Computed values

PBEsol on rescaled r2SCAN geometries run on BeSe [F-43m], cleavage on the (100) plane, cut between atomic planes 1.29 Å apart, with Se outermost on one side and Be on the other (remark: not checked against measurements) finished: maximum traction under rigid separation (estimated at the r2SCAN peak-traction opening) = 32.0 GPa